- C1 Si1 (P63mc), Mg on the Si sublattice at the C-terminated core of the Frank partial dislocation of vacancy character, 4H polytype, b = 1/4[0001], line direction ⟨11-20⟩, fault plane (0001), lowest-energy core found, one defect every 12.3 Å along the line: dielectric-dependent r2SCAN hybrid on r2SCAN geometries (remark: the same calculation in r2SCAN missed its lab check in Si; the clean core has a lower form, which was corrected for; the core shifts or is rebuilt, so it depends on the defects' spacing) binding energy to the dislocation (positive = attractive) for a mid-gap Fermi level, charge state -1 at the core and -2 in the bulk 2.58 eV
- Si (Fd-3m), bismuth impurity on silicon site at an intrinsic (vacancy-type) Frank partial dislocation, Burgers vector 1/3⟨111⟩, line along ⟨110⟩, fault plane (111), core structure: 5/7 ring, with every atom fourfold, one defect per 15.4 Å of line: r²SCAN (remark: this method missed its lab check) segregation energy to the dislocation for charge state +1, sign chosen so that positive means attraction 0.76 eV